the gas-phase dissociative electron attachment e⁻ + SiMe3(OMe) → SiMe2(OMe)⁻ + CH3 by CCSD(T)//ωB97X-D3(BJ) (remark: not checked against measurements) => thermodynamic energy threshold E<sub>thr</sub> at 0 K 2.98 eV
the gas-phase dissociative ionization e⁻ + i-C4H10 → tBu + H⁺ + 2 e⁻, parent molecule: isobutane by ωB97M-V//ωB97X-D3(BJ) => thermodynamic energy threshold E<sub>thr</sub> at 0 K 17.50 eV
electron-impact ion-pair formation from gas-phase HfCl(OH)<sub>2</sub> yielding HfCl(OH)⁺ and OH⁻ by ωB97M-V//ωB97X-D3(BJ) (remark: not checked against measurements) => thermodynamic energy threshold E<sub>thr</sub> at 0 K 10.91 eV
gas-phase dissociative ionization e⁻ + IrCp(PMe3) → Ir(PMe3) + Cp⁺ + 2 e⁻ by r2SCAN-D4//ωB97X-D3(BJ) (remark: not checked against measurements) => thermodynamic energy threshold E<sub>thr</sub> at 0 K 11.35 eV
gas-phase dissociative electron attachment e⁻ + Si(NMe2)3(OEt) → Si(NMe2)3 + OEt⁻ by ωB97M-V//ωB97X-D3(BJ) (remark: not checked against measurements) => thermodynamic energy threshold E<sub>thr</sub> at 0 K 3.68 eV
gas-phase dissociative electron attachment e⁻ + Hdmap → CH2NMe2⁻ + CH3CHOH, parent molecule: 1-dimethylamino-2-propanol by ωB97M-V//ωB97X-D3(BJ) (remark: not checked against measurements) => thermodynamic energy threshold E<sub>thr</sub> at 0 K 3.67 eV
the gas-phase dissociative electron attachment e⁻ + SnF(NH2) → Sn(NH2) + F⁻ by ωB97M-V//ωB97X-D3(BJ) (remark: not checked against measurements) => thermodynamic energy threshold E<sub>thr</sub> at 0 K 1.90 eV
gas-phase dissociative electron attachment e⁻ + WO2(NEtMe)2 → WO(NEtMe)2 + O⁻ by r2SCAN-D4//ωB97X-D3(BJ) (remark: not checked against measurements) => thermodynamic energy threshold E<sub>thr</sub> at 0 K 5.96 eV
gas-phase dissociative electron attachment e⁻ + ZrF3(NMe2) → ZrF3⁻ + NMe2 by ωB97M-V//ωB97X-D3(BJ) (remark: not checked against measurements) => thermodynamic energy threshold E<sub>thr</sub> at 0 K 2.83 eV
gas-phase dissociative electron attachment e⁻ + AlMe3(py) → AlMe3⁻ + pyridine, py: pyridine by r2SCAN-D4//ωB97X-D3(BJ) (remark: not checked against measurements) => thermodynamic energy threshold E<sub>thr</sub> at 0 K 1.08 eV
the gas-phase dissociative ionization e⁻ + ZrCp → Zr⁺ + Cp + 2 e⁻ by CCSD(T)//ωB97X-D3(BJ) (remark: not checked against measurements; a ground state's spin is unsure; an atom's spin-orbit lowering may be too small) => thermodynamic energy threshold E<sub>thr</sub> at 0 K 10.66 eV
gas-phase dissociative electron attachment e⁻ + HfCl2(OEt) → HfCl(OEt) + Cl⁻ by PBE0-D3(BJ)//ωB97X-D3(BJ) (remark: not checked against measurements; the spin-orbit correction may lower a closed shell slightly too much) => thermodynamic energy threshold E<sub>thr</sub> at 0 K 1.75 eV